Task: estimate the transition-state theory on ωB97M-V//r2SCAN+rVV10 result for (1-ethyl-1,4-cyclohexadiene)(ethylbenzene)ruthenium adsorbed on a-Si3N4 with 4.3 F/nm² and 4.3 NH/nm² (1.16 nm² supercell, gas pressure 10 Pa) (remark: not checked against measurements; crowded by its periodic images; one patch of a glass that a learned potential made; the slab has a lower form).
Answer: log₁₀ of the equilibrium fractional surface coverage of the undissociated molecule at 250 °C, reactions excluded -4.7

Task: estimate the transition-state theory on r2SCAN+rVV10 result for bis(ethylcyclopentadienyl)ruthenium adsorbed on a full inhibitor layer of butanethiol (bound by BuSH → C4H9S* + ½ H2; 6.1 per nm²), less one molecule per cell, on clean (110) surface of tungsten (1.48 nm² supercell, gas pressure 10 Pa) (remark: not checked against measurements; the reference layer relaxed to a lower form; with estimated vibrations).
Answer: log₁₀ of the equilibrium fractional surface coverage of the undissociated molecule at 250 °C, reactions excluded -9.5